## diamond-cubic Ge in Fd-3m, Hg_Ge, at the measured lattice, charge -1, spin 1/2, about Cs symmetry, nucleus: Ge with 3 Ge at 2.42 to 2.45 Å and 1 Hg at 2.51 Å, 4.1 Å from the atom with the most spin, mean of 2 alike
r²SCAN on HSE06 geometries results
remark: probably depends on the cell's size; sensitive to the k-mesh; the isotropic part lacks core polarization
isotropic component of the germanium-73 hyperfine tensor: -5.47 MHz
⁷³Ge dipolar hyperfine constant T (A∥ = a_iso + 2T): -2.24 MHz